First-principles data

The (100) facet of Cu₂GdSi₂ (#139) (4.0 Å film) was studied in DFT-PBEsol (remark: doubtful), where its DOS near EF (about ±0.2 eV) equals 0.491 states/eV per atom.
Within mBEEF, the (101) facet of ZnPt₄Sc₅ (#123) (13.0 Å film) is found to have a DOS near EF (about ±0.2 eV) of 0.597 states/eV per atom.
The (100) facet of Zn₂Mg₂Sr (#139) (6.6 Å film) was studied in DFT-r2SCAN, where its DOS near EF (about ±0.2 eV) equals 0.609 states/eV per atom.
Within DFT-PBEsol, the (112̄0) facet of PtIrMg₄Si₂ (#187) (6.3 Å film) is found to have a DOS near EF (about ±0.2 eV) of 0.451 states/eV per atom.
Within DFT (LDA), the (100) facet of MnP-type RhAs (5.6 Å film) is found to have a DOS near EF (about ±0.2 eV) of 0.842 states/eV per atom.
A (100) slab of Al₂Co₂Ti (about 11 Å thick, with Ge for the outermost Al) was studied in DFT-PBEsol, where its DOS near EF (about ±0.2 eV) equals 0.806 states/eV per atom, its degree of spin polarisation around EF equals -1.18 % and its max. atomic spin moment ms equals 0.753 μB.
Within r²SCAN+rVV10+SOC, the (101) facet of Sn₂Ni₄Ca (#140) (5.4 Å film) is found to have a DOS near EF (about ±0.2 eV) of 0.762 states/eV per atom.
The (11-20) surface of MoAs (P-6m2) (5.0 Å film) was studied in rMS-RPBEl, where its DOS near EF (about ±0.2 eV) equals 0.428 states/eV per atom.
The (001) surface of CoSe2 (C2/m) (8.0 Å film) was studied in HSE03, where its DOS near EF (about ±0.2 eV) equals 0.299 states/eV per atom.
Within mBEEF, the (110) facet of Au₂MnMg (#123) (4.5 Å film) (remark: doubtful) is found to have a DOS near EF (about ±0.2 eV) of 0.434 states/eV per atom and a degree of spin polarisation around EF of -19.43 %.
The (100) surface of HfTiBi (Pnma) (10.9 Å film) was studied in DFT-PBEsol, where its DOS near EF (about ±0.2 eV) equals 0.963 states/eV per atom.
Within DFT-HSE06, the (112̄0) facet of Sc₂N (#186) (4.8 Å film) is found to have a DOS near EF (about ±0.2 eV) of 0.727 states/eV per atom.